Simulation summary

[transition-state theory on optB88-vdW//r2SCAN+rVV10] bare TiN(100), Mo(CO)6 adsorbed on a full inhibitor layer of pivalic acid (bound by tBuCOOH → C5H9O2* + ½ H2; 3.9 per nm²), 1.78 nm² cell, gas at 10 Pa (remark: not checked against measurements; its electronic state is in doubt; the reference layer relaxed to a lower form; with estimated vibrations): lg θ_eq for molecular adsorption at 250 °C, with no reactions considered = -8.3
[transition-state theory on HSE06-D3(BJ)//r2SCAN+rVV10] a-HfO2 slab with 6.7 surface OH per nm², GaCl3 adsorbed, 1.19 nm² cell, gas at 10 Pa (remark: not checked against measurements; includes a surface proton's move; one patch of a glass that a learned potential made): lg θ_eq for molecular adsorption at 250 °C, with no reactions considered = 0.0